marcasite-type RuAs2 [Pnnm], -0.75% uniaxial strain along [010] | PBEsol | lowest optical phonon at the zone centre (negative if imaginary): 128.3 cm⁻¹
Sr₂InPO₆ [Fm3̄m] | LDA | lowest optical phonon at the zone centre (negative if imaginary): -109.6 cm⁻¹
LuGa₂AlO₆ [R3] | MACE-MPA-0 (machine-learned potential) | lowest optical phonon at the zone centre (negative if imaginary): 137.7 cm⁻¹
GaP [R-3m], -0.8% biaxial strain in the (10-10) plane | PBE | lowest optical phonon at the zone centre (negative if imaginary): 69.03 cm⁻¹